Formula & Symmetry & System & Method & Remark & Result \\
\hline
α-gallium mononitride & - & Mn_Ga–Sn_Ga center, net spin 4 μB at charge +1 and 5 μB at charge 0 & HISS + one-dimensional multiphonon theory with HSE06 coupling & such values missed their lab check badly, and real capture can be far faster & hole capture cross-section σ_p at room temperature via direct multiphonon emission, defect charge q = 0 before capture 6.7e-17 cm² \\
carborundum & P63mc & Nb on Si's site at the C core of the basal 30° Shockley partial, 4H polytype, Burgers vector 1/3⟨1-100⟩, line along ⟨11-20⟩, glide plane (0001), core structure: glide set, with its core atoms paired along the line, one defect per 12.3 Å of line & HSE06 on r2SCAN geometries & the same calculation in r2SCAN missed its lab check in Si; the core shifts or is rebuilt, so it depends on the defects' spacing & segregation energy to the dislocation with E_F at VBM + 0.46 eV, sign chosen so that positive means attraction 0.79 eV; segregation energy to the dislocation with E_F at VBM + 2.39 eV, sign chosen so that positive means attraction 2.29 eV \\
(100) surface of HfF4 & - & ligand transfer F* + BF2Cl → Cl* + BF3, which hands Cl to a top Hf atom (originally bonded to 6 F), 1.52 nm² cell & r2SCAN+rVV10 & - & chlorine-hafnium distance in the transition-state geometry, for the bond that forms 2.41 Å; boron-fluorine distance in the transition-state geometry, for the bond that forms 1.41 Å; B-Cl separation at the saddle point (bond broken in the reaction) 2.44 Å; F-Hf separation at the saddle point (bond broken in the reaction) 2.30 Å; lower limit of the imaginary vibrational frequency at the transition state 56 1/cm \\
Fe adatom on Os(0001) & - & - & r2SCAN+rVV10 & this method missed its lab check on metal adatoms & E_ads (vs. isolated atom, negative = bound) -4.672 eV \\
wurtzite aluminium nitride & - & K_Al, charge -1, spin 1/2, about Cs symmetry, nucleus: Al with 4 N at 1.87 to 1.91 Å, 1.91 Å from the atom with the most spin & r2SCAN on HSE06 geometries & the isotropic part lacks core polarization & isotropic hyperfine parameter a for ²⁷Al -21.8 MHz; axial part b of the aluminum-27 hyperfine interaction (A∥ = A_iso + 2b) 0.63 MHz \\
RP Ba4Hf3O10 & - & (001) film at 0% biaxial strain, space group I4/mmm, the ideal Ruddlesden-Popper cell's axes a ≤ b & PBEsol on r2SCAN+rVV10 geometries & not checked against measurements & mean Born dynamical charge of oxygen in the a direction -2.80 e; mean Born charge of oxygen in the b direction -2.80 e; mean oxygen Born dynamical charge along c -2.80 e \\
titanium diboride & P6/mmm & dissolved Zr, rich limits set by the pure elements or spontaneous vacancies, ignoring other compounds & r2SCAN & this method missed its lab check; may not be converged with the cell's size; this route is in doubt & equilibrium activation energy Q for diffusion via Ti vacancies in the Ti-rich limit, measured from its lowest-energy site 11.53 eV; activation energy for Ti-vacancy-mediated diffusion at equilibrium under B-rich conditions, referenced to the most stable site 8.17 eV \\
amorphous gallium-zinc oxide (5:1 Ga:Zn) & - & O atom (bonded to 2 Ga and 1 Zn; 2.96 Å from the defect) at an O vacancy holding two H (charge +2; as one H on metal and a hydroxyl; the missing O was bonded to 3 Ga; nearest metals Ga at 1.6 Å, Ga at 2.6 Å, Ga at 3.0 Å, Ga at 3.3 Å and Ga at 3.3 Å) & r2SCAN & such values missed their lab check; a learned potential made the glass; the sign means little, as η is near 1 & nuclear quadrupole coupling constant C_Q of ¹⁷O 5.63 MHz; electric-field-gradient (EFG) asymmetry η 0.91 \\
gas-phase ligand exchange Ru(CH3)Cp(CO)2 + SiH3N(CH3)2 → Ru(N(CH3)2)Cp(CO)2 + SiH3CH3 & - & - & transition-state theory with Eckart tunneling on r2SCAN-D4//ωB97X-D3(BJ) & not checked against measurements & log₁₀ of the rate coefficient in cm³ molecule⁻¹ s⁻¹ at 100 °C in the high-pressure limit -49.5; log₁₀ of the rate coefficient in cm³ molecule⁻¹ s⁻¹ at 200 °C in the high-pressure limit -42.6; log₁₀ of the rate coefficient in cm³ molecule⁻¹ s⁻¹ at 300 °C in the high-pressure limit -38.0; log₁₀ of the rate coefficient in cm³ molecule⁻¹ s⁻¹ at 400 °C in the high-pressure limit -34.8 \\
[Hg(C3H2O4)2(H2O)]2− in water & - & distorted seesaw, singlet, ligand bound by 3 carboxyl O; ligand, in any protonation state: malonate & ωB97M-V/SMD//B3LYP-D4 with no outer waters & - & intrinsic atomic orbital partial charge on mercury 1.42 e; mean intrinsic atomic orbital charge per malonate ligand -1.69 e; sum of IAO atomic charges over the coordinated water molecule -0.04 e; q_IAO(most positive H) 0.412 e \\
gallium monoarsenide & F-43m & interstitial Ni at the perfect screw dislocation, Burgers vector 1/2⟨110⟩, line along ⟨110⟩, core structure: glide set, reconstructed with a double period, one defect per 16.0 Å of line & r2SCAN & not checked against measurements & (+1/0) transition level above the bulk valence band maximum for the defect in bulk material 0.17 eV \\
gaseous C6F5 & - & name: pentafluorophenyl radical & G0W0@ωB97X-D3(BJ)//ωB97X-D3(BJ) & not checked against measurements & binding energy of the occupied level numbered 1 from the HOMO, degenerate sets counted once 10.1 eV; binding energy of the occupied level numbered 2 from the HOMO, degenerate sets counted once 10.3 eV; binding energy of the occupied level numbered 3 from the HOMO, degenerate sets counted once 10.5 eV; binding energy of the occupied level numbered 4 from the HOMO, degenerate sets counted once 11.9 eV; binding energy of the occupied level numbered 5 from the HOMO, degenerate sets counted once 13.4 eV; binding energy of the occupied level numbered 6 from the HOMO, degenerate sets counted once 14.3 eV \\
tetragonal (P42/nmc) ZrO2 with Al on 6.25% of the cation sites and Cl on 3.12% of the anion sites & - & stress-free, one quasi-random Zr30Al2O62Cl2 cell & PBEsol & not checked against measurements & orientationally averaged ε_∞ 5.46 \\
perovskite SrHfO3 with 1 Zn for Hf and 2 La for Sr in 8 formula units & - & lowest arrangement found, stress-free, space group P1 & r2SCAN+rVV10 & not checked against measurements & ECN of La 7.5; maximum displacement d_max of La from its ideal site 0.35 Å; average bond length at the Hf sites 2.077 Å; length of the shortest bond to any hafnium atom 2.011 Å; ECN of Hf 6; maximum displacement d_max of Hf from its ideal site 0.03 Å \\
a Si dangling bond (backed by three C) near the interface of nitrided SiO2 on the polar faces of 4H-SiC & - & 0.7 Å into the 4H-SiC from interface 1, the Si face, (0001), of 4H-SiC against nitrided SiO2, total charge -1, reaction: Si-H → bare Si + H in a nearby bond & r2SCAN & one path at one site in one model; more than one step, with one saddle converged; only H's modes are counted; the same calculation in HSE06 missed its lab check & forward-barrier shift from zero-point motion with hydrogen -0.075 eV; ZPE correction to the forward barrier (D) -0.053 eV; ZPE(transition state) − ZPE(final state) for hydrogen -0.057 eV; zero-point energy correction to the reverse barrier for deuterium -0.040 eV; zero-point vibrational energy (ZPVE) correction to the energy of reaction, with H -0.017 eV; change in reaction energy due to zero-point energy, deuterated -0.012 eV \\
rhombohedral lanthanum aluminium oxide & - & Hf_Al–V_La center, charge -2 & r2SCAN & such values missed their lab check & ΔE_B(O 1s) w.r.t. perfect bulk (initial-state approx., 1 atom, 1.7 Å from defect center) -0.13 eV; ΔE_B(O 1s) w.r.t. perfect bulk (initial-state approx., 1 atom, 1.8 Å from defect center) -0.01 eV; ΔE_B(O 1s) w.r.t. perfect bulk (initial-state approx., 1 atom, 2.0 Å from defect center) 0.12 eV; ΔE_B(O 1s) w.r.t. perfect bulk (initial-state approx., 1 atom, 3.1 Å from defect center) -0.59 eV; mean O 1s BE shift vs. defect-free bulk in the initial-state approximation (2 atoms 3.2 Å from the defect centre, lower-valued of 2 groups at this distance) -0.42 eV; initial-state O 1s core-level binding energy shift relative to the pristine crystal for an atom 3.2 Å from the defect center (higher value of 2 inequivalent site types at that distance) 0.04 eV \\
amorphous InGaZnO4 with 6.9 OH per nm² & - & band of the torsion of CH3 bonded to C (2 modes per cell) at the reacting site before the step O-H* + O-SiH2(NHtBu)* → (O)2SiH2* + tBuNH2 (earlier: SiH2(NHtBu)2 binds at O-H and loses NHtBu as tBuNH2), 1.2 nm² cell & rev-vdW-DF2 & not checked against measurements; one small patch, and a learned potential made the glass & infrared intensity I_⊥ (per cell, field perpendicular to the surface plane) 0.6 km/mol \\
adsorbed zirconium atoms on the Al-terminated D0₂₃-ZrAl3(110) surface & - & 1.47 nm² cell & r2SCAN+rVV10//rev-vdW-DF2 & not checked against measurements; may be too high, as it was run without spin & adlayer formation energy per adsorbate at 0.7/nm², with bulk Zr as the reference state 0.43 eV; adlayer formation energy per adsorbate at 9.5/nm², with bulk Zr as the reference state 0.06 eV; adlayer formation energy per adsorbate at 10.9/nm², with bulk Zr as the reference state 0.06 eV; adlayer formation energy per adsorbate at 13.6/nm², with bulk Zr as the reference state 0.09 eV; adlayer formation energy per adsorbate at 16.3/nm², with bulk Zr as the reference state 0.20 eV \\
α-quartz GeO2 & P3121 & Ca migration by the interstitial mechanism, path: the lowest for long-range travel along one line, charge +2 & r2SCAN & not checked against measurements & diffusion barrier 0.24 eV; pressure derivative of the migration barrier, dE_m/dP 1.2 Å^3; biaxial strain sensitivity of the activation energy for migration, (001) plane, tension positive -11 meV/%; lower limit over orientations of the slope of hopping barrier versus tensile strain, uniaxial loading along [100] -67 meV/%; largest (most positive) strain coefficient of the migration energy among orientations, under uniaxial tension along [100] 30 meV/% \\
regular silicon–oxygen bond near the interface of nitrided SiO2 on silicon(001) & - & 0.9 Å into the amorphous SiO2 from interface 1, total charge 0, reaction: among the atoms of Si-O + H2O, a step that breaks O-H and forms Si-O and O-H & RPBE & one path at one site in one model; a more direct path may be much lower; a higher saddle may be missing; not checked against measurements & apparent reaction barrier measured from the isolated neutral site and gaseous H2O 2.46 eV \\
strontium titanium trioxide (110) surface & Pm-3m & cubic perovskite structure, 16.6 Å slab, with a stepped cut in a cell of 5.52 × 7.81 Å, for the Sr atom 1.03 Å below the outermost atom & r2SCAN & in r2SCAN the structure is unstable, or nearly so, even before it's strained; may depend on the slab's thickness & net Bader charge 1.62 e; shortest Sr-O interatomic distance 2.476 Å \\
α-SiO2 (quartz) (10-10) with 7.6 vicinal Si–OH per nm² & - & etch step (*O)Si(OH)3 + H2O(g) + H2O(g) → *OH + H2O(g) + Si(OH)4(g) (H2O breaking the last Si-O back bond, with a second H2O as the proton's relay; once the site has reacted with 2 H2O), 1.31 nm² cell & HSE06-D3(BJ)//r2SCAN+rVV10 with a ωB97M-V cluster correction & r2SCAN+rVV10 missed its lab check on barriers; a higher saddle may lie on the way; other bonds change too & E_act (adsorbed reactants → TS) 1.63 eV; transition-state energy relative to the separated reactants 0.34 eV; ΔE‡_rev (adsorbed products → TS) 1.10 eV \\
β-Si3N4(10-10) surface with 4.5 NH2 and 4.5 NH groups per nm² & - & surface N atom (bonded to 2 H and Si, and to Al of the adsorbate; donating an H bond to N; level with the adsorbate-free surface's top heavy atom; one of 2 alike) beside intact adsorbed AlCl3, coverage 0.76 per nm² & r2SCAN+rVV10 & - & shortest N–H bond length 1.02 Å; d_max(N–H) 1.03 Å; d(N–Si) 1.80 Å; N–Al bond length to the adsorbate 2.02 Å; d(H···N) of the donated H-bond 1.91 Å \\
Cu(acac)2-based thermal ALD of copper on copper (111) with Al(CH3)3 as the reactant gas & - & doses: 10 Pa for 2 s then 100 Pa for 10 s, with 5 s purges, acac: acetylacetonate & a mean-field microkinetic model on rev-vdW-DF2 (worse than guessing on published processes) & this model missed its lab check; the precursor already loosens a ligand as it lands; the model has no sink for the precursor's carbon, so any that stays limits growth; no growth of Cu, with solid C favoured; that may be false, as this functional puts deposition too far uphill & net growth per cycle (GPC) of Cu at 200 °C 0.14 atoms/nm² \\